| Crystal | Space group | Theory | NN La–O separation [Å] | NN Cu–As separation [Å] | As–As nearest-neighbor distance [Å] | NN La–As separation [Å] |
|---|---|---|---|---|---|---|
| La2Cu2As3O | P21/m | DFT-r2SCAN | 2.37 | 2.42 | 2.57 | 3.09 |